Sc2(CN2)3 (space group P6322) by DFT (r2SCAN) => magnetic moment 0.00 Bohr magnetons per atom
cubic TlAu (space group Fm-3m, no. 225) by r2SCAN+rVV10 => atomic volume 24.3 Å^3/atom
LiLaSb2 (space group I4/mmm) by DFT (r2SCAN) => enthalpy of formation -1.05 eV/atom
monoclinic CdCaI4 (space group P2/m, no. 10) by r2SCAN+rVV10, averaged at 300 K => avg. mh* 1.29 m0
orthorhombic ZrNaNSe (space group Pmmn, no. 59) by r2SCAN+rVV10 => magnetic moment 0.00 Bohr magnetons per atom
TiSnO4 (space group I-4m2) by hybrid DFT (HSE06) => calculated direct band gap 4.33 eV
SrTl2Pb (space group P4/mmm), wavelength: 532, thickness: 10 by DFT (PBEsol) => smallest principal value of ħω_p 6.85 eV, R(532 nm) 79 %, −ε1/ε2 at 532 nm 1.73, color coordinate L* 91, red–green coordinate a* -2, CIE b* 3
tetragonal TlF (space group P4/nmm, no. 129) by DD-r2SCANH with spin-orbit coupling => calculated band gap 4.28 eV
hexagonal GaMg2B2 (space group P6_3/mmc, no. 194) by DFT (r2SCAN) => D_calc 3.51 g cm⁻³, energy relative to competing phases 42 meV/atom, cohesion energy 3.86 eV/atom, density of states at the Fermi level 0.28 per eV per atom
orthorhombic Cu2LiB (space group Cmcm, no. 63) by r2SCAN+rVV10 => magnetic moment 0.00 Bohr magnetons per atom
tetragonal Cu4CaSrO4 (space group I-4m2, no. 119) by DFT (r2SCAN) => electron effective mass 0.37 m0
monoclinic Na2BeN4 (space group P2_1/c, no. 14) by DFT (r2SCAN) => atomic volume 13.8 Å^3/atom
Na3SrNiGe (space group P4/nmm) by DFT (r2SCAN) => atomic volume 30.5 Å^3/atom
tetragonal TiYSi (space group P4/nmm, no. 129) by DFT (r2SCAN) => max. atomic moment 0.69 μB, μ0M 0.08 T, absolute value of the spin polarization at EF 31 %, E(lowest non-FM order) − E(FM) 37.4 meV per magnetic atom
Li3(NO2)(NO3)2 (space group P1) by r2SCAN+D4 => atomic volume 10.2 Å^3/atom
cubic AgPd3H (space group Pm-3m, no. 221) by DFT (PBE) => atomic volume 13.2 Å^3/atom